Calculated properties

1. amorphous SiO2, one Ne atom, at one cell's lowest site, centred 2.95 Å from the nearest atom of the undisturbed glass, closest contact Ne to O 2.97 Å, at rest: r2SCAN+rVV10 (remark: a learned potential made the glass) Bader topological charge of Ne -0.02 e, Δr_max of the host atoms 0.01 angstrom, glass-network distortion energy ΔE_dist 0.00 eV